DFT results

monoclinic MoO₃ [Pc, #7] by r2SCAN and r2SCAN+rVV10 (remark: signs depend on the cell's orientation) -> ions' part of the Pockels coefficient (r42) 29.0 pm/V, ions' part of the Pockels coefficient (r62) -27.1 pm/V, ions' part of the Pockels coefficient (r33) 20.0 pm/V, ions' part of the Pockels coefficient (r53) -16.1 pm/V, ions' part of the Pockels coefficient (r23) 15.7 pm/V, ions' part of the Pockels coefficient (r13) 7.54 pm/V
trigonal Ba₃Y₂WO₉ [P3̄m1, #164] by hybrid DFT (HSE06) -> electronic permittivity 4.06, refractive index 2.02, birefringence 0.004, reflectance below the gap 0.113, electronic polarisability 28.1 Å³ per formula unit
Zn3MnS4 [P3m1], at 300 K by DFT (r2SCAN) -> cubic forces at classical thermal displacements percent of harmonic 21, four phonon percent of heat carrying phonons scattering 23, tunnelling percent of conductivity 1
orthorhombic Ag₂SeO₄ [Fddd, #70] by DFT (r2SCAN) -> electronic permittivity 3.89, ionic permittivity 5.79, refractive index 1.97, birefringence 0.039, reflectance below the gap 0.107, electronic polarisability 12.1 Å³ per formula unit